Compound & Space group & Case & Functional & Remark & Result \\
\hline
Y + Pb system (two neutral atoms in free space) & - & lowest electronic state found, head-on collision, vs. center-of-mass energy & scalar-relativistic LDA & not checked against measurements; lacks spin-orbit coupling, which matters here & distance of closest approach (at 1 eV) 2.117 Å; distance of closest approach (at 3 eV) 2.012 Å; distance of closest approach (at 10 eV) 1.809 Å; distance of closest approach (at 30 eV) 1.560 Å; distance of closest approach (at 100 eV) 1.254 Å \\
ordered Ga0.125Al0.875N & Cm & Mg replacing Ga (Mg_{Ga}), ordered structure, atoms exchanged with the bulk elements & HSE06 hybrid DFT & not checked against measurements & formation energy with Fermi level in mid gap 0.08 eV; most stable charge with Fermi level in mid gap -1 e; formation energy with Fermi level at valence band top (charge 0) 2.05 eV; formation energy with Fermi level at valence band top (charge -1) 2.69 eV \\
dititanium nitride & P42/mnm & Al diffusing by the vacancy mechanism, on the Ti sublattice, in a pair with one Ti vacancy & RPBE on r2SCAN geometries & the same calculation in r2SCAN missed its lab check & activation energy of diffusion at a fixed vacancy concentration 1.97 eV \\
cleavage of the Ge–H bond in the germanium cluster model GeH(GeH3)2–H by HF in aqueous solution & - & 2 additional explicit water molecules, 1 M etchant, direct pathway without adduct formation & PBE0-D3(BJ)/SMD//B3LYP-D4 & this method missed its lab check; ωB97M-V's barriers for Ge and SiGe are far above those from measured etch rates & Gibbs energy barrier at 25 °C (largest rise from the reactants or any minimum reached first) 147.2 kJ/mol; log10 of the Eyring rate per bond in s⁻¹ (25 °C, 1 mol/L of etchant) -13.0 \\
wurtzite GaN with 16.7% Gd on the cation sublattice & - & σ = 0, single SQS configuration, Ga40Gd8N48 & r2SCAN+rVV10 & - & mean Born effective charge of Ga (perpendicular to c) 2.68 e; mean Born effective charge of Ga (along c) 2.78 e; mean Born effective charge of Gd (perpendicular to c) 3.21 e; mean Born effective charge of Gd (along c) 3.50 e; mean Born effective charge of N (perpendicular to c) -2.77 e; mean Born effective charge of N (along c) -2.90 e \\
a-Ta2O5 with an OH site density of 4.7 sites/nm² & - & MoCl5 adsorbed on a full inhibitor layer of butylphosphonic acid (bound by BuPO3H2 + OH* → PC4H10O3* + H2O; 4.7 per nm²), 1.27 nm² supercell & optB88-vdW//r2SCAN+rVV10 & not checked against measurements; one patch of a glass that a learned potential made; the slab has a lower form & molecular adsorption energy (negative if bound) -0.81 eV \\
surface reaction SiH3I(a) → SiH3(a) + I(a) over TiSi(210) & - & - & non-spin-polarized r2SCAN+rVV10//rev-vdW-DF2 & the same calculation in rev-vdW-DF2 missed its lab check; these minima needn't be the lowest & forward barrier from the local minimum just before the transition state 0.012 eV; reverse barrier from the local minimum just after the transition state 0.090 eV \\
c-elemental silicon & - & Fe interstitial defect adjacent to a H interstitial defect (Fe_{i}–H_{i}), total magnetization (μB): 3 for q = +2, 2 for q = +1, metastable minimum for q = +2 & DD-r2SCAN & one charge would lose its carrier to a band; the carrier changes its orbital on the way; such barriers missed their lab check, and real ones can be far lower & Marcus capture barrier (electron capture at charge +2) 1.72 eV; classical capture barrier from the configuration-coordinate curves (hole capture at charge +1) 0.08 eV; Marcus capture barrier (hole capture at charge +1) 0.08 eV \\
C + Cr system (two neutral atoms in free space) & - & lowest-lying state found, measured from the free-atom dissociation limit & scalar-relativistic MP2 & not checked against measurements & interaction energy (1.4 Å apart) -2.632 eV \\
homogeneous gas reaction in which TaBr5 and SiCl4 swap ligands to yield TaBr4Cl and SiBrCl3 & - & - & transition-state theory with Eckart tunneling on ωB97M-V//ωB97X-D3(BJ) & not checked against measurements & log10 of the rate constant in cm³ molecule⁻¹ s⁻¹ (100 °C, high-pressure limit) -28.4; log10 of the rate constant in cm³ molecule⁻¹ s⁻¹ (200 °C, high-pressure limit) -25.6; log10 of the rate constant in cm³ molecule⁻¹ s⁻¹ (300 °C, high-pressure limit) -23.8; log10 of the rate constant in cm³ molecule⁻¹ s⁻¹ (400 °C, high-pressure limit) -22.5 \\
initially bare amorphous HfO2, after adsorbing 15.1 HF per nm² & - & 1.20 nm² cell & r2SCAN+rVV10 & a rebuilt layer, which a real surface needn't reach; one patch of a glass that a learned potential made & shift of the vacuum level from the unmodified surface (against the potential deep in the slab) 0.37 eV \\
Ru(0001)-(1×1)-H with H in all fcc hollows & - & surface Ru atom (bonded to 3 H and 9 Ru, and to Br of the adsorbate; 0.1 Å above the adsorbate-free surface's top heavy atom) beside reacted Br2 (split into 2 × Br (on Ru)), surface coverage 0.99 nm⁻² & PBEsol ΔSCF on r2SCAN+rVV10 geometries & other products may be lower & core-level Ru 3d5/2 binding energy (from the Fermi level, calibrated to one measured line) 279.94 eV; core-level Ru 3d5/2 binding-energy shift (relative to the substrate's own line) -0.06 eV \\
HfO2/SiO2 on Si0.75Ge0.25(001) pseudomorphically strained to Si & - & Si atom (bonded to 3 Si at 2.35 to 2.37 Å and 1 Ge at 2.39 Å; 7.3 Å into the Si0.75Ge0.25 from the Si0.75Ge0.25/SiO2 interface at the channel's lower face) in a stack & HSE06 ΔSCF & atoms' shifts narrowly missed their lab check; one small model of the interface; the alloy is an ordered stand-in; the frozen core made Si's shifts 12% too large in test molecules & core-level Si 2p binding-energy shift (relative to the mean line inside the Si0.75Ge0.25) 0.00 eV \\
H-transfer step from adsorbed CCHCHCHCHC to the Rh(111) surface, CCHCHCHCHC* → CCHCHCCHC* + H* & - & - & RPBE//rev-vdW-DF2 & - & activation barrier from the adsorbed reactant 0.82 eV \\
TaInSe2 & P-6m2 & crystal structure from r2SCAN & HSE06 + Boltzmann transport with a constant mean free path & the same calculation in r2SCAN missed its lab check; the lattice has imaginary phonons at 295 K in one or more functionals; a component's sign depends on the scattering that is assumed & ordinary weak-field Hall coefficient at 295 K (negative if electron-like) (field along a) 7.42 ×10⁻¹⁰ m³/C; ordinary weak-field Hall coefficient at 295 K (negative if electron-like) (field along c) 0.440 ×10⁻¹⁰ m³/C; ordinary weak-field Hall coefficient at 295 K (negative if electron-like) (averaged over directions) 5.09 ×10⁻¹⁰ m³/C \\
alpha-quartz silicon(IV) oxide & - & As replacing Si adjacent to C replacing O (As_{Si}–C_{O}), charge 0, spin 1/2, about C1 symmetry, nucleus: O with 1 C at 1.35 Å and 1 Si at 1.64 Å, 1.35 Å from the atom with the most spin & r2SCAN on HSE06 geometries & in a test radical the isotropic part was over 25% off the all-electron value & isotropic ¹⁷O hyperfine coupling a -38.6 MHz; axial ¹⁷O hyperfine coupling b (A∥ = a + 2b) -19.2 MHz \\